Computed values

rev-vdW-DF2 gives F adatom on F-precovered (14.5 per nm²), Si-terminated tetragonal WSi2(112) (1.24 nm² cell) (remark: the surface itself rearranges; the layer rearranges into a lower form than its reference; may include a further rebuilding of the surface) a nearest-neighbour F_ads–Si_surf distance of 1.58 angstrom.